{"formula": "vitreous HfO2", "case": "reaction Hf-O + H2O → Hf-OH + H-O of one molecule with one Hf-O bond, mean from a sample of 3 typical bonds", "xc": "PBE0-D3(BJ) on r²SCAN+rVV10 geometries", "remark": "the same calculation in r2SCAN+rVV10 missed its lab check on reaction energies; a learned potential made the glass; the search is unsure in glasses with a metal; many such bonds gave no path; at some sites the attacked bond doesn't fully break; the search may have missed a lower form; at some sites it includes a lasting rearrangement of the glass", "reaction energy (from the free gas and the empty glass, negative if favourable) [eV]": 0.64}
{"formula": "holes self-trapped as a peroxide in the +2 charge state in amorphous indium gallium oxide (In:Ga atomic ratio 2:1)", "case": "on atoms no more than a few Å from an O site at the VB top that originally had Ga–O bonds of 1.86 and 1.87 Å and one In–O bond of 2.15 Å", "xc": "HISS", "remark": "a learned potential made the glass; not checked against measurements, and a related check on crystals missed; a single hole may be bound too weakly; one site in one model; includes a lasting rearrangement of the glass", "effective correlation energy U [eV]": -0.99}
{"formula": "a-InGaZnO4 (cooling rate 270 K/ps)", "case": "O atom (bonded to 2 In and 1 Ga; 3.77 Å from the defect) at interstitial H (charge +1; as a hydroxyl; nearest metals Ga at 2.4 Å, In at 2.6 Å, In at 2.8 Å, Zn at 2.9 Å and Ga at 3.1 Å)", "xc": "DFT (r2SCAN)", "remark": "not checked against measurements; a learned potential made the glass; without the cell's charged background, about 0.2 eV higher per unit of positive charge; with the core hole its sign may differ", "initial-state O 1s binding-energy shift (relative to its element's mean in the defect-free film) [eV]": -0.30, "initial-state O 1s binding-energy shift (relative to the same atom without the defect) [eV]": 0.12}
{"formula": "bare (0001)-oriented ruthenium surface", "case": "S atom (in C6H5S; bonded to C, and to 2 Ru of the surface) of reacted PhSH (split into C6H5S (on Ru) and H (on Ru)), at a coverage of 0.99/nm²", "xc": "PBEsol ΔSCF on r²SCAN+rVV10 geometries", "remark": "not checked against measurements; other products may be lower", "core-level S 2p3/2 binding-energy shift (relative to S bonded to H and C in gaseous PhSH, after adding the adsorbate-free surface's work function) [eV]": -1.74}
{"formula": "zircon-type hafnium(IV) silicate", "case": "substitutional Mg on the Hf site", "xc": "hybrid DFT (HSE06)", "remark": "this charge state isn't settled", "distance from the Mg atom to its nearest neighbour, O (charge +2) [Å]": 1.87, "displacement of the Mg atom from the lattice site (charge +2) [Å]": 0.50, "distance from the Mg atom to its nearest neighbour, O (charge +1) [Å]": 1.87, "displacement of the Mg atom from the lattice site (charge +1) [Å]": 0.38, "distance from the Mg atom to its nearest neighbour, O (charge 0) [Å]": 2.00, "displacement of the Mg atom from the lattice site (charge 0) [Å]": 0.32}
{"formula": "dissociation of adsorbed CHF2 into adsorbed CF2 and H on Rh(111)", "xc": "optB88-vdW//rev-vdW-DF2", "remark": "not checked against measurements", "reaction energy (each species adsorbed separately) [eV]": -0.27}
{"formula": "Co2 adsorbed on CH3-terminated α-cristobalite SiO2(101) (4.9 Si-CH3/nm²)", "case": "unreacted with the surface", "xc": "HSE06+D3(BJ)//r²SCAN+rVV10", "remark": "the same calculation in r2SCAN+rVV10 missed its lab check; rests on an intact structure that is metastable against reacting with the surface; the program warned about an electronic state", "energy of the heaped or upright form less the flat-lying form [eV]": -0.26}
{"formula": "monoclinic zirconium oxide", "sg": "P21/c, #14", "case": "interstitial P atom, under the most favourable growth conditions for the dopant, Δμ_P = 0 eV relative to the elemental phase", "xc": "r²SCAN with HSE06 band edges", "remark": "a lower state may be missing; not checked against measurements", "formation energy with Fermi level at valence band top (charge +3) [eV]": -5.37, "formation energy with Fermi level at valence band top (charge +2) [eV]": -1.86, "formation energy with Fermi level at valence band top (charge +1) [eV]": 0.74, "formation energy with Fermi level at valence band top (charge -1) [eV]": 8.76, "formation energy with Fermi level at valence band top (charge -2) [eV]": 13.48, "formation energy with Fermi level at valence band top (charge -3) [eV]": 17.28}